Computed values

Sr2P2S6 (space group P21/c, No. 14), S 2p core-level photoemission, reference: 2H-TaS2, in space group 194
functional: r2SCAN meta-GGA
EB measured from E_VBM: 160.79 eV
core-level shift: -0.02 eV
initial-state CLS: -1.03 eV
final-state contribution to the core-level shift: 1.01 eV

Ba3TiO5 (space group I4/mcm, No. 140), Ti 2p core-level photoemission, reference: titanium, in space group 194
functional: r2SCAN meta-GGA
EB measured from E_VBM: 455.15 eV
core-level shift: 1.35 eV
initial-state CLS: -1.01 eV
final-state contribution to the core-level shift: 2.36 eV

Ba2SrWO6 (space group R-3, No. 148), Sr 3d core-level photoemission, reference: strontium, in space group 225
functional: r2SCAN meta-GGA
EB measured from E_VBM: 130.31 eV
core-level shift: -3.89 eV
initial-state CLS: -5.57 eV
final-state contribution to the core-level shift: 1.67 eV

Ni2GeO4 (space group Fd-3m), Ni 2p3/2 core level
functional: r2SCAN+U
EB measured from E_VBM: 856.47 eV

silver metagermanate (space group P212121, No. 19), O 1s core-level photoemission, reference: IrO2, in space group 136
functional: r2SCAN meta-GGA
EB measured from E_VBM: 529.76 eV
core-level shift: -0.24 eV
initial-state CLS: -1.45 eV
final-state contribution to the core-level shift: 1.22 eV

Sr3YRhO6 (space group R-3c, No. 167), Sr 3d core-level photoemission, reference: strontium, in space group 225
functional: r2SCAN meta-GGA
EB measured from E_VBM: 132.22 eV
core-level shift: -1.98 eV
initial-state CLS: -3.50 eV
final-state contribution to the core-level shift: 1.52 eV

orthorhombic tin monoselenide (space group Pnma, No. 62), Se 3d core-level photoemission, reference: 2H-NbSe2, in space group 194
functional: r2SCAN meta-GGA
EB measured from E_VBM: 53.45 eV
core-level shift: 0.35 eV
initial-state CLS: 0.17 eV
final-state contribution to the core-level shift: 0.18 eV

ZrSnO3 (space group R-3, No. 148), Zr 3d core-level photoemission, reference: zirconium, in space group 194
functional: r2SCAN meta-GGA
EB measured from E_VBM: 180.86 eV
core-level shift: 2.06 eV
initial-state CLS: 0.01 eV
final-state contribution to the core-level shift: 2.05 eV

Sr2CoMoO6 (space group C2/m), Mo 3d5/2 core level
functional: r2SCAN+U
EB measured from E_VBM: 231.31 eV

cesium hypophosphite (space group Pnma, No. 62), O 1s core-level photoemission, reference: IrO2, in space group 136
functional: r2SCAN meta-GGA
EB measured from E_VBM: 528.82 eV
core-level shift: -1.18 eV
initial-state CLS: -4.09 eV
final-state contribution to the core-level shift: 2.92 eV

α-zinc pyrovanadate (space group C2/c, No. 15), O 1s core-level photoemission
functional: HSE06 hybrid DFT
EB measured from E_VBM: 526.83 eV

Na4PuO4(OH)3·2H2O (space group P-1, No. 2), O 1s core-level photoemission
functional: HSE06 hybrid DFT
EB measured from E_VBM: 527.55 eV

ordered ZnSe0.25S0.75 (space group P-43m, No. 215), S 2p3/2 core-level photoemission
functional: HSE06 hybrid DFT
EB measured from E_VBM: 160.43 eV

orthorhombic copper germanate, Ge 3d5/2 core-level photoemission
functional: HSE06 hybrid DFT
EB measured from E_VBM: 29.18 eV

BaCa2MgSi2O8 (space group P-3, No. 147), O 1s core-level photoemission, reference: IrO2, in space group 136
functional: r2SCAN meta-GGA
EB measured from E_VBM: 528.46 eV
core-level shift: -1.54 eV
initial-state CLS: -4.01 eV
final-state contribution to the core-level shift: 2.47 eV

potassium metatitanate (space group Cmcm, No. 63), O 1s core-level photoemission, reference: IrO2, in space group 136
functional: r2SCAN meta-GGA
EB measured from E_VBM: 527.73 eV
core-level shift: -2.27 eV
initial-state CLS: -3.86 eV
final-state contribution to the core-level shift: 1.59 eV

ordered In0.5Al0.5Sb (space group I-42d, No. 122), In 3d5/2 core-level photoemission
functional: HSE06 hybrid DFT
EB measured from E_VBM: 441.40 eV

Ba2TaN3 (space group C2/c), Ba 3d5/2 core level
functional: HSE06 hybrid DFT
EB measured from E_VBM: 774.38 eV

Ba3V4O13 (space group C2/c, No. 15), O 1s core-level photoemission
functional: HSE06 hybrid DFT
EB measured from E_VBM: 526.54 eV

YAl3N4 (space group Cm, No. 8), Al 2p core-level photoemission, reference: aluminium, in space group 225
functional: r2SCAN meta-GGA
EB measured from E_VBM: 72.06 eV
core-level shift: -0.64 eV
initial-state CLS: -2.28 eV
final-state contribution to the core-level shift: 1.64 eV

ordered Ge0.125Si0.875O2 (space group P3121, No. 152), Ge 3d core-level photoemission, reference: germanium, in space group 227
functional: r2SCAN meta-GGA
EB measured from E_VBM: 28.85 eV
core-level shift: -0.51 eV
initial-state CLS: -2.22 eV
final-state contribution to the core-level shift: 1.71 eV

Ca3CuRhO6 (space group C2/c, No. 15), O 1s core-level photoemission
functional: HSE06 hybrid DFT
EB measured from E_VBM: 527.05 eV

Ga3BN4 (space group Cm), B 1s core level
functional: HSE06 hybrid DFT
EB measured from E_VBM: 189.32 eV

rhombohedral LAO (space group R-3c, No. 167), Al 2p3/2 core-level photoemission
functional: HSE06 hybrid DFT
EB measured from E_VBM: 70.86 eV